Within r²SCAN+rVV10, the reaction Al* + F* + Zn(C2H5)2(g) → Al(C2H5)* + ZnF(C2H5)(g) at a top Al atom (originally bonded to 3 F and 3 O) on F-terminated α-Al₂O₃(0001) (10.2 F/nm²) (restructured surface, 1.37 nm² supercell) (remark: not checked against measurements; a state may be metastable; the starting site has a lower form; the surface has many rebuilt forms, and lower ones may exist) is found to have a ligand-uptake reaction energy of 0.62 eV.
Within RPBE//r²SCAN+rVV10, the reaction Al* + F* + HCOOH(g) → Al(HCOO)* + HF(g) at a top Al atom (originally bonded to 4 F and 2 O) on AlOF (amorphous) (restructured surface, 1.39 nm² supercell) (remark: not checked against measurements; one site of one small amorphous model) is found to have a ligand-uptake reaction energy of -0.37 eV.
The reaction HfBr3* + Cl* + HBr(g) → HfBr4* + HCl(g) at a top Hf atom (originally bonded to 4 O and 3 Cl) on Cl-terminated (1̄11) surface of monoclinic HfO₂ with 9.2 Cl atoms per nm² (1.31 nm² surface cell) was studied in ωB97M-V//r²SCAN+rVV10 (remark: not checked against measurements; includes the strain of a crowded layer; may include a rearrangement of the surface), where its ligand-uptake reaction energy equals 0.00 eV.
The reaction Zn(CH3CN)* + CH3CN(g) → Zn(CH3CN)2* at a top Zn atom (originally bonded to 4 Cl) on delta-ZnCl₂ (100) (1.82 nm² surface cell) was studied in rev-vdW-DF2//r²SCAN+rVV10 (remark: not checked against measurements; a state may be metastable), where its ligand-uptake reaction energy equals -0.36 eV.
Within r²SCAN+rVV10, the reaction Mg* + pyridine(g) → Mg(py)* (py = pyridine) at a top Mg atom (originally bonded to 5 F) on MgF₂ surface with (110) orientation (1.58 nm² surface cell) (remark: not checked against measurements) is found to have a ligand-uptake reaction energy of -1.52 eV.
The reaction Sn(tfac)2* + Htfac(g) → Sn(tfac)3* + H* (on O) (tfac = trifluoroacetylacetonate) at a top Sn atom (originally bonded to 5 O) on bare rutile-phase SnO₂(110) slab (1.29 nm² surface cell) was studied in rev-vdW-DF2//r²SCAN+rVV10 (remark: not checked against measurements; a state may be metastable; crowded by its periodic images; sensitive to the slab's thickness), where its ligand-uptake reaction energy equals -0.61 eV.
The reaction Hf(NMe2)* + F* + Ga(NMe2)3(g) → Hf(NMe2)2* + GaF(NMe2)2(g) at a top Hf atom (originally bonded to 6 F) on HfF4(100) (1.52 nm² cell) was studied in RPBE//r²SCAN+rVV10 (remark: not checked against measurements; a state may be metastable), where its ligand-uptake reaction energy equals 0.86 eV.
The reaction Fe(acac)2* + Hacac(g) → Fe(acac)3* + H* (on O) at a top Fe atom (originally bonded to 5 O) on pristine α-Fe₂O₃(011̄2) (1.35 nm² surface cell) was studied in rev-vdW-DF2//r²SCAN+rVV10 (remark: not checked against measurements; a state may be metastable; crowded by its periodic images), where its ligand-uptake reaction energy equals -1.12 eV.
The reaction Zn* + F* + HI(g) → ZnI* + HF(g) at a top Zn atom (originally bonded to 5 F) on ZnF2(110) (1.65 nm² cell) was studied in r²SCAN+rVV10 (remark: not checked against measurements), where its ligand-uptake reaction energy equals -0.47 eV.
Within rev-vdW-DF2//r²SCAN+rVV10, the reaction Zr* + F* + Htfac(g) → Zr(tfac)* + HF(g) (tfac = trifluoroacetylacetonate) at a top Zr atom (originally bonded to 6 F) on β-ZrF4(100) (1.54 nm² cell) (remark: not checked against measurements) is found to have a ligand-uptake reaction energy of -0.61 eV.
Within ωB97M-V//r²SCAN+rVV10, the reaction ZnCl2* + TMEDA(g) → ZnCl2(TMEDA)* (TMEDA = tetramethylethylenediamine) at a top Zn atom (originally bonded to 3 O) on pristine wurtzite ZnO(101̄0) (1.34 nm² surface cell) (remark: not checked against measurements; a state may be metastable) is found to have a ligand-uptake reaction energy of -1.89 eV.
Within r²SCAN+rVV10, the reaction Hf(C2H5)2* + F* + Zn(C2H5)2(g) → Hf(C2H5)3* + ZnF(C2H5)(g) at a top Hf atom (originally bonded to already come out onto the surface, 6.3 Å from its site, and has 6 F) on fluorinated m-HfO₂(1̄11) with 18.3 F/nm² (restructured surface, 1.31 nm² supercell) (remark: not checked against measurements; the surface has many rebuilt forms, and lower ones may exist; the surface is metastable, as it has a lower form) is found to have a ligand-uptake reaction energy of 1.29 eV.
Within rev-vdW-DF2//r²SCAN+rVV10, the reaction Cu* + Cl* + HI(g) → CuI* + HCl(g) at a top Cu atom (originally bonded to 4 Cl) on CuCl₂ surface with (001) orientation (1.67 nm² surface cell) (remark: not checked against measurements; a lower magnetic state may exist; its electronic state is in doubt) is found to have a ligand-uptake reaction energy of -0.31 eV.
Within HSE06-D3(BJ)//r²SCAN+rVV10, the reaction In* + CH3COOH(g) → In(CH3COO)* + H* (on O) at a top In atom (originally bonded to 5 O) on bare (111) facet of bixbyite-structured In₂O₃ (1.78 nm² surface cell) (remark: not checked against measurements; a state may be metastable) is found to have a ligand-uptake reaction energy of -2.17 eV.
Within rev-vdW-DF2//r²SCAN+rVV10, the reaction Zr* + CH3COOH(g) → Zr(CH3COO)* + H* (on O) at a top Zr atom (originally bonded to 6 O) on bare monoclinic ZrO2(-111) (1.33 nm² cell) (remark: not checked against measurements) is found to have a ligand-uptake reaction energy of -2.45 eV.
Within r²SCAN+rVV10, the reaction Sc(HCOO)* + F* + HCOOH(g) → Sc(HCOO)2* + HF(g) at a top Sc atom (originally bonded to 5 F) on 5-coordinated surface site of ScF₃ (100) (1.62 nm² surface cell) (remark: not checked against measurements; a state may be metastable) is found to have a ligand-uptake reaction energy of -0.17 eV.